First-principles data

| Compound | System | Functional | Remark | Result |
|---|---|---|---|---|
| bare monoclinic-phase ZrO₂ (1̄11) substrate | F atom (bonded to N; one of 3 alike) of intact adsorbed NF3, 0.75 nm⁻² coverage | HSE06 ΔSCF on r²SCAN+rVV10 geometries | not checked against measurements; at best metastable, as a reacted form is lower; less sure, as electrons probably drifted into a level that the hole pulls down | F 1s binding energy shift relative to F bonded to N in gas-phase NF₃ -0.79 eV |
| bare monoclinic-phase HfO₂ (1̄11) substrate | F atom (in C2F3O2; bonded to C; one of 3 alike) of reacted CF3COOH (split into C2F3O2 (on Hf) and H (on O)), 0.76 nm⁻² coverage | r²SCAN ΔSCF on r²SCAN+rVV10 geometries | not checked against measurements; other products may be lower | F 1s binding energy shift relative to F bonded to C in gas-phase CF₃COOH -1.36 eV; initial-state contribution to the F 1s core-level shift relative to F bonded to C in gas-phase CF₃COOH -0.35 eV; F 1s BE shift due to final-state effects, referenced to F bound to C in CF₃COOH vapor -1.01 eV |